First-principles data

low-density amorphous InGaZnO4 (4.75 g/cm³), Zn atom (bonded to 4 O; 3.27 Å from the defect) at an O vacancy holding one H (charge +1; as H on metal; the missing O was bonded to 2 In and 1 Ga; nearest metals Ga at 1.9 Å, In at 2.4 Å, In at 2.9 Å, Zn at 3.3 Å and Zn at 4.0 Å) by r²SCAN (remark: such values missed their lab check; a learned potential made the glass) => nuclear quadrupole coupling constant C_Q of ⁶⁷Zn 42.6 MHz, asymmetry parameter of the nuclear quadrupole interaction 0.41